Simulation summary

Calculations on the (0 0 1) surface plane of nickel monosilicide (Pnma, orthorhombic) (MnP-type structure, axes b < a < c, 16.7 Å slab, cut between atomic planes 0.93 Å apart, with Si outermost on both sides, reconstructed in a cell of 5.11 × 6.69 Å, for the Ni atom 1.15 Å below the outermost atom) with r2SCAN meta-GGA yield a shortest Ni-Si interatomic distance of 2.23 angstrom.